DFT results

| Crystal | Space group | System | Theory | Result |
|---|---|---|---|---|
| MoRuNi | C2/m, no. 12 | (001) face, 18.0 Å thick film | r2SCAN meta-GGA | ⟨dNN⟩ 2.534 angstrom; slab thickness between the outermost nuclei 16.19 angstrom; smallest interatomic separation 2.451 angstrom |
| L11 PtCu | - | (10-10) face, 5.5 Å thick film | DFT (PBE) | vacuum work function 5.07 eV |
| rutile-type RhO2 | - | (100) face, 11.2 Å thick film | SevenNet-l3i5 (machine-learned potential) | surface energy γ 1.45 J m-2 |
| CdZnS2 | - | (11-20)-oriented slab, around 8 Å in thickness, indices relative to the ordered structure's axes | HSE06@PBE | E_vac − E_CBM 3.65 eV |